DFT results

| crystal | symmetry | functional | result |
|---|---|---|---|
| Zn2Mo3O8 | P63mc | r2SCAN+U | rms vibrational amplitude of zinc along a single axis at T = 0 K 0.040 Å; rms vibrational amplitude of molybdenum along a single axis at T = 0 K 0.030 Å; rms vibrational amplitude of oxygen along a single axis at T = 0 K 0.052 Å |
| Na5Pr4Ge4O16F | I-4 | r2SCAN | rms vibrational amplitude of sodium along a single axis at T = 0 K 0.073 Å; rms vibrational amplitude of praseodymium along a single axis at T = 0 K 0.032 Å; rms vibrational amplitude of germanium along a single axis at T = 0 K 0.036 Å; rms vibrational amplitude of oxygen along a single axis at T = 0 K 0.061 Å; rms vibrational amplitude of fluorine along a single axis at T = 0 K 0.066 Å |
| CrAsS3 | Pnma | r2SCAN+rVV10 | rms vibrational amplitude of chromium along a single axis at T = 0 K 0.043 Å; rms vibrational amplitude of arsenic along a single axis at T = 0 K 0.048 Å; rms vibrational amplitude of sulfur along a single axis at T = 0 K 0.051 Å |
| Na2C3O2 | C2/c | r2SCAN | rms vibrational amplitude of sodium along a single axis at T = 0 K 0.071 Å; rms vibrational amplitude of carbon along a single axis at T = 0 K 0.069 Å; rms vibrational amplitude of oxygen along a single axis at T = 0 K 0.070 Å |
| CoZrSbO6 | P42nm | r2SCAN+U | rms vibrational amplitude of cobalt along a single axis at T = 0 K 0.039 Å; rms vibrational amplitude of zirconium along a single axis at T = 0 K 0.034 Å; rms vibrational amplitude of antimony along a single axis at T = 0 K 0.029 Å; rms vibrational amplitude of oxygen along a single axis at T = 0 K 0.054 Å |
| monoclinic BaCO3 | - | r2SCAN | rms vibrational amplitude of barium along a single axis at T = 0 K 0.038 Å; rms vibrational amplitude of carbon along a single axis at T = 0 K 0.055 Å; rms vibrational amplitude of oxygen along a single axis at T = 0 K 0.069 Å |
| CaCd2P2 | P-3m1 | r2SCAN | rms vibrational amplitude of calcium along a single axis at T = 0 K 0.054 Å; rms vibrational amplitude of cadmium along a single axis at T = 0 K 0.043 Å; rms vibrational amplitude of phosphorus along a single axis at T = 0 K 0.051 Å |
| Mn3ZnC | Pm-3m | r2SCAN | rms vibrational amplitude of manganese along a single axis at T = 0 K 0.043 Å; rms vibrational amplitude of zinc along a single axis at T = 0 K 0.044 Å; rms vibrational amplitude of carbon along a single axis at T = 0 K 0.051 Å |
| Li2UO4 | Pnma | r2SCAN | rms vibrational amplitude of lithium along a single axis at T = 0 K 0.094 Å; rms vibrational amplitude of uranium along a single axis at T = 0 K 0.027 Å; rms vibrational amplitude of oxygen along a single axis at T = 0 K 0.060 Å |
| brannerite-type ZnV2O6 | - | r2SCAN | rms vibrational amplitude of zinc along a single axis at T = 0 K 0.049 Å; rms vibrational amplitude of vanadium along a single axis at T = 0 K 0.038 Å; rms vibrational amplitude of oxygen along a single axis at T = 0 K 0.060 Å |
| LaCuSeS | P21/c | r2SCAN | rms vibrational amplitude of lanthanum along a single axis at T = 0 K 0.037 Å; rms vibrational amplitude of copper along a single axis at T = 0 K 0.054 Å; rms vibrational amplitude of selenium along a single axis at T = 0 K 0.043 Å; rms vibrational amplitude of sulfur along a single axis at T = 0 K 0.050 Å |
| La4NS3Cl3 | P63mc | r2SCAN | rms vibrational amplitude of lanthanum along a single axis at T = 0 K 0.038 Å; rms vibrational amplitude of nitrogen along a single axis at T = 0 K 0.057 Å; rms vibrational amplitude of sulfur along a single axis at T = 0 K 0.055 Å; rms vibrational amplitude of chlorine along a single axis at T = 0 K 0.062 Å |
| NZP-type RbTi2(PO4)3 | - | r2SCAN | rms vibrational amplitude of rubidium along a single axis at T = 0 K 0.055 Å; rms vibrational amplitude of titanium along a single axis at T = 0 K 0.038 Å; rms vibrational amplitude of phosphorus along a single axis at T = 0 K 0.039 Å; rms vibrational amplitude of oxygen along a single axis at T = 0 K 0.061 Å |
| NASICON-type KZr2(PO4)3 | - | r2SCAN | rms vibrational amplitude of potassium along a single axis at T = 0 K 0.076 Å; rms vibrational amplitude of zirconium along a single axis at T = 0 K 0.033 Å; rms vibrational amplitude of phosphorus along a single axis at T = 0 K 0.040 Å; rms vibrational amplitude of oxygen along a single axis at T = 0 K 0.064 Å |
| LiCrMo2O8 | P-1 | r2SCAN+U | rms vibrational amplitude of lithium along a single axis at T = 0 K 0.096 Å; rms vibrational amplitude of chromium along a single axis at T = 0 K 0.037 Å; rms vibrational amplitude of molybdenum along a single axis at T = 0 K 0.036 Å; rms vibrational amplitude of oxygen along a single axis at T = 0 K 0.063 Å |
| Co7NiSi16 | Fm-3m | r2SCAN | rms vibrational amplitude of cobalt along a single axis at T = 0 K 0.037 Å; rms vibrational amplitude of nickel along a single axis at T = 0 K 0.038 Å; rms vibrational amplitude of silicon along a single axis at T = 0 K 0.046 Å |
| D1a WNi4 | - | r2SCAN | rms vibrational amplitude of tungsten along a single axis at T = 0 K 0.027 Å; rms vibrational amplitude of nickel along a single axis at T = 0 K 0.038 Å |
| Li2BeH4 | P21/c | r2SCAN | rms vibrational amplitude of lithium along a single axis at T = 0 K 0.104 Å; rms vibrational amplitude of beryllium along a single axis at T = 0 K 0.077 Å; rms vibrational amplitude of hydrogen along a single axis at T = 0 K 0.148 Å |
| ZnCrF6 | R-3 | r2SCAN+U | rms vibrational amplitude of zinc along a single axis at T = 0 K 0.044 Å; rms vibrational amplitude of chromium along a single axis at T = 0 K 0.039 Å; rms vibrational amplitude of fluorine along a single axis at T = 0 K 0.064 Å |
| LaRhTeO6 | P-31c | r2SCAN | rms vibrational amplitude of lanthanum along a single axis at T = 0 K 0.034 Å; rms vibrational amplitude of rhodium along a single axis at T = 0 K 0.031 Å; rms vibrational amplitude of tellurium along a single axis at T = 0 K 0.029 Å; rms vibrational amplitude of oxygen along a single axis at T = 0 K 0.056 Å |
| BaMg2F6 | P4/mmm | r2SCAN | rms vibrational amplitude of barium along a single axis at T = 0 K 0.035 Å; rms vibrational amplitude of magnesium along a single axis at T = 0 K 0.052 Å; rms vibrational amplitude of fluorine along a single axis at T = 0 K 0.065 Å |
| CaHfO3 | R-3 | r2SCAN | rms vibrational amplitude of calcium along a single axis at T = 0 K 0.046 Å; rms vibrational amplitude of hafnium along a single axis at T = 0 K 0.028 Å; rms vibrational amplitude of oxygen along a single axis at T = 0 K 0.055 Å |
| CsBiF6 | R-3 | r2SCAN | rms vibrational amplitude of cesium along a single axis at T = 0 K 0.051 Å; rms vibrational amplitude of bismuth along a single axis at T = 0 K 0.040 Å; rms vibrational amplitude of fluorine along a single axis at T = 0 K 0.080 Å |
| InMoSbO6 | P42nm | r2SCAN | rms vibrational amplitude of indium along a single axis at T = 0 K 0.032 Å; rms vibrational amplitude of molybdenum along a single axis at T = 0 K 0.030 Å; rms vibrational amplitude of antimony along a single axis at T = 0 K 0.028 Å; rms vibrational amplitude of oxygen along a single axis at T = 0 K 0.054 Å |
| NiCoGaO4 | P4122 | r2SCAN+U | rms vibrational amplitude of nickel along a single axis at T = 0 K 0.037 Å; rms vibrational amplitude of cobalt along a single axis at T = 0 K 0.032 Å; rms vibrational amplitude of gallium along a single axis at T = 0 K 0.035 Å; rms vibrational amplitude of oxygen along a single axis at T = 0 K 0.049 Å |
| TlPrTe2 | R-3m | r2SCAN+rVV10 | rms vibrational amplitude of thallium along a single axis at T = 0 K 0.045 Å; rms vibrational amplitude of praseodymium along a single axis at T = 0 K 0.039 Å; rms vibrational amplitude of tellurium along a single axis at T = 0 K 0.041 Å |
| Mg7Si2O8(OH)6 | P63 | r2SCAN | rms vibrational amplitude of magnesium along a single axis at T = 0 K 0.050 Å; rms vibrational amplitude of hydrogen along a single axis at T = 0 K 0.129 Å; rms vibrational amplitude of silicon along a single axis at T = 0 K 0.040 Å; rms vibrational amplitude of oxygen along a single axis at T = 0 K 0.055 Å |
| Hg3AsSe4I | P63mc | r2SCAN+rVV10 | rms vibrational amplitude of mercury along a single axis at T = 0 K 0.047 Å; rms vibrational amplitude of arsenic along a single axis at T = 0 K 0.047 Å; rms vibrational amplitude of selenium along a single axis at T = 0 K 0.046 Å; rms vibrational amplitude of iodine along a single axis at T = 0 K 0.047 Å |
| Zr2Se3S | Pmn21 | r2SCAN+rVV10 | rms vibrational amplitude of zirconium along a single axis at T = 0 K 0.042 Å; rms vibrational amplitude of selenium along a single axis at T = 0 K 0.042 Å; rms vibrational amplitude of sulfur along a single axis at T = 0 K 0.050 Å |
| CaTiN2 | Pmmn | r2SCAN | rms vibrational amplitude of calcium along a single axis at T = 0 K 0.051 Å; rms vibrational amplitude of titanium along a single axis at T = 0 K 0.036 Å; rms vibrational amplitude of nitrogen along a single axis at T = 0 K 0.059 Å |
| Sr6YGa(BO3)6 | R-3 | r2SCAN | rms vibrational amplitude of strontium along a single axis at T = 0 K 0.040 Å; rms vibrational amplitude of yttrium along a single axis at T = 0 K 0.036 Å; rms vibrational amplitude of gallium along a single axis at T = 0 K 0.037 Å; rms vibrational amplitude of boron along a single axis at T = 0 K 0.052 Å; rms vibrational amplitude of oxygen along a single axis at T = 0 K 0.059 Å |
| Al2GeSe | I-42d | r2SCAN | rms vibrational amplitude of aluminum along a single axis at T = 0 K 0.055 Å; rms vibrational amplitude of germanium along a single axis at T = 0 K 0.043 Å; rms vibrational amplitude of selenium along a single axis at T = 0 K 0.042 Å |